DFT results

PBEsol predicts that Cs2KMoBrF5 in I4mm (-3% biaxial strain in the (001) plane) has a lowest optical phonon at the zone centre (negative if imaginary) of 54.64 cm⁻¹.

PBEsol predicts that ordered Sr0.5Ca0.5GeTe0.5S1.5 in Pm has a lowest optical phonon at the zone centre (negative if imaginary) of 32.75 cm⁻¹.

PET-MAD-S 1.6 (machine-learned potential) gives ordered Cd0.25Hg0.75Te in R3m (at 1.5 GPa) a lowest optical phonon at the zone centre (negative if imaginary) of 13.71 cm⁻¹.

PBEsol predicts that ordered CaSe0.5Te0.5 in P4/mmm has a lowest optical phonon at the zone centre (negative if imaginary) of 64.51 cm⁻¹, a mean lattice thermal conductivity at 300 K of 7.016 W/(m K), a lattice thermal conductivity across the c axis at 300 K of 7.407 W/(m K), a lattice thermal conductivity along the c axis at 300 K of 6.235 W/(m K) and a mean lattice thermal conductivity at 300 K with a single isotope of each element of 7.277 W/(m K).

vdW-DF predicts that B1 YN (+1% biaxial strain in the (001) plane) has a lowest optical phonon at the zone centre (negative if imaginary) of 160.0 cm⁻¹.

HSE06 predicts that BaMg2Cu2 in I4/mmm (+0.75% uniaxial strain along [001]) has a lowest optical phonon at the zone centre (negative if imaginary) of 88.10 cm⁻¹.

PBEsol gives Hf2MnRh in P4/mmm (-0.8% uniaxial strain along [110]) a lowest optical phonon at the zone centre (negative if imaginary) of 82.78 cm⁻¹.

r²SCAN gives Ti2Ge5C7 in R3m (-1.2% biaxial strain in the (0001) plane) a lowest optical phonon at the zone centre (negative if imaginary) of 53.27 cm⁻¹, a mean electronic relative permittivity of 10.01 and a long-wavelength refractive index (mean over directions) of 3.163.

r²SCAN gives CoPt7 in I4/mmm a lowest optical phonon at the zone centre (negative if imaginary) of 75.99 cm⁻¹.

PBEsol predicts that Ta2CuPdAl2 in C2/m has a lowest optical phonon at the zone centre (negative if imaginary) of 87.89 cm⁻¹.

PBEsol gives CaPN in P21/m a lowest optical phonon at the zone centre (negative if imaginary) of 115.6 cm⁻¹.

PBEsol gives YIr3B2 in P6/mmm a lowest optical phonon at the zone centre (negative if imaginary) of 56.29 cm⁻¹.